1. Hf3Zr3In in P6_3/m: r2SCAN+D3(BJ)+SOC density of states within about 0.4 eV of the Fermi energy 0.936 states/eV per atom
2. CoCuSnBi in P3m1, neutral missing bismuth atom, supercell of 36 atoms: r2SCAN+SOC density of states within about 0.4 eV of the Fermi energy 0.645 states/eV per atom
3. NiSn3 in P6_3/m, (0001) slab, 4.0 Å slab: TM (remark: doubtful: it includes the strain energy of another functional's geometry) surface energy per unit area 0.85 J/m^2
4. WMnPd14 in P4/mmm, neutral missing palladium atom (site 2 of 5), supercell of 32 atoms: r2SCAN average displacement of first-nearest-neighbor atoms away from the defect site -0.018 Å, maximum change in position of a host atom 0.033 Å